Simulation summary

crystal & space group & system & theory & remark & result \\
\hline
HfZrTi2O8 & Cmm2 & +1% uniaxial strain along [100], other dimensions held & AM05 & doubtful: the result may have an error that comes from the set-up or the analysis & effective mass of electrons 1.80 mₑ \\
SnCdSe2 & P4/mmm & +1.2% uniaxial strain along [001] & r2SCAN & - & average transverse strain -0.205 % \\
zinc blende Sn0.5Ge0.5 & - & - & PBE & doubtful & N(E) within ~0.2 eV of EF 0.056 states/eV per atom \\
matlockite-type BaFCl & P4/nmm & - & PBE & - & effective mass of electrons 0.58 mₑ \\
K2NiF4-type strontium orthostannate & I4/mmm & +1.2% biaxial strain in the (100) plane & rigid-ion Morse (force field) & without LO-TO splitting & top zone-centre optical mode 767 cm-1 \\
cubic BaZrO3 & Pm-3m & -1.2% uniaxial strain along [111] & PBEsol & - & effective mass of electrons 0.47 mₑ \\
SnSi2 & Fm-3m & - & GFN1-xTB (tight binding) & - & structural energy difference relative to the I-4m2 form 666.2 meV atom⁻¹ \\
PdNiGeSi & P21/m & +4.5% biaxial strain in the (001) plane & optB88-vdW & - & N(E) within ~0.2 eV of EF 0.339 states/eV per atom \\
Sr2ZrTiO6 & Fm-3m & -3% uniaxial strain along [001], other dimensions held & rigid-ion Morse (force field) & - & energy relative to the unstrained structure 12.20 meV atom⁻¹; longitudinal stress in uniaxial tension (+) or compression (−) -10.55 GPa \\
ordered Ge0.125Si0.875 & R3m & - & PET-OMat-S (machine-learned potential) & - & cell volume per atom 20.8 Å³/atom \\
hexagonal silver oxide & P-3m1 & +1.5% biaxial strain in the (0001) plane & PBEsol+SOC & - & N(E) within ~0.2 eV of EF 0.596 states/eV per atom; mean carrier speed at the Fermi energy 3.971 10⁵ m/s \\
CsKGe2Br6 & Pm & - & PBEsol & - & effective mass of electrons 0.53 mₑ \\
Sr2TiN2Br2 & I4/mmm & at 15 GPa & SevenNet-l3i5+D3(BJ) (machine-learned potential) & - & cell volume per atom 16.6 Å³/atom \\
NaCl-type lithium hydride & - & +2% biaxial strain in the (001) plane & PBEsol & - & energy relative to the unstrained structure 1.831 meV atom⁻¹; average in-plane normal stress (+ tensile, − compressive) 1.774 GPa \\
Pb2HfTiO6 & P4mm & - & HSE06 & - & calculated energy band gap 3.56 eV \\
Sr2GaMnO5F & Pmmm & +4.5% shear strain between [100] and [001] & PBEsol & not the ground state & magnetic moment per atom 0.30 Bohr magnetons per atom \\